Computed values

With PET-OMAD-S (machine-learned potential), we obtain for Mo₃Ta₂Nb (space group Amm2, No. 38) (remark: without LO-TO splitting) a highest phonon wavenumber at q = 0 (without LO–TO splitting) of 239 cm^-1.

Calculations on LaBa₃ (space group Fm3̄m, No. 225) with GGA-PBEsol yield a volume per atom of 49.5 A^3/atom.